First-principles data

## Ge, substitutional iridium impurity, in the q = -1 charge state
DFT-r2SCAN results
remark: rough, as its electronic state depends on the k-points
on-site force constant of Ir (softest direction): 16.6 eV/Å²
on-site force constant of Ir (intermediate direction): 16.6 eV/Å²
on-site force constant of Ir (stiffest direction): 21.5 eV/Å²